DFT results

formula, symmetry, system, functional, cell volume per atom [Å³/atom]
Nb8Fe, Fmmm, at 4 GPa, r²SCAN+rVV10, 17